Computed values

Q: What does GGA-PBEsol give for Zn2As2O7 (space group P-1)?
A: The K_0 is 115 GPa.

Task: estimate the r2SCAN meta-GGA result for Sc3RuGa2Zn3 (space group P-62m).
Answer: K_0 96 GPa